Calculated properties

bare (110)-oriented molybdenum surface, C atom (bonded to H and 2 C, and to 3 Mo of the surface) of intact adsorbed HfCp2Me2, coverage 0.89 per nm² | r2SCAN ΔSCF on r2SCAN+rVV10 geometries (remark: not checked against measurements; partly dissociated, with a bond stretched by over 18%; at best metastable, as a reacted form is lower) | core-level C 1s binding-energy shift (relative to C bonded to H, 2 C and Hf in gaseous HfCp2Me2, after adding the adsorbate-free surface's work function): -0.65 eV